Calculated properties

Al2PAs (P3m1), +3.6% biaxial strain in the (0001) plane, other dimensions held / DFT (PBE) / elastic strain energy: 30.51 meV per atom / average of the two in-plane principal stresses (tension taken as positive): 5.715 GPa
LiBiTi2O6 (P4/mmm) / mBJ (remark: doubtful) / hole effective mass mh* harmonically averaged over directions: 1.671 mₑ
Zr3Nb2C5 (I4/mmm) / DFT (r2SCAN) / density of electronic states g(E) within roughly 0.2 eV on either side of the Fermi level: 0.279 states/eV per atom
Si2CGe (P-4m2) / MACE-MPA-0 (machine-learned potential) (remark: doubtful: it relaxed to a cell whose proportions differ from the given one's by over 8%) / volume per atom: 15 A^3/atom
WAl5 (P6322), +1.6% uniaxial strain along [0001] / DFT-LDA / density of electronic states g(E) within roughly 0.4 eV on either side of the Fermi level: 0.183 states/eV per atom / elastic strain energy: 3.215 meV per atom / σ (uniaxial, tension positive): 4.221 GPa
NaTlZn2F6 (Pmm2), at 5 GPa / DFT (PBEsol) / volume per atom: 13 A^3/atom
ZrSSe, 2D sheet, on the lattice of PtSSe / DFT (PBE) (remark: doubtful) / valence band maximum below the vacuum level: 5.8 eV
CdHgZn2S4 (Cm), -1.2% biaxial strain in the (010) plane / DFT (r2SCAN) / maximum first-shell bond length around mercury: 2.534 Å / ε⊥ (normal to the (010) plane): 1.299 %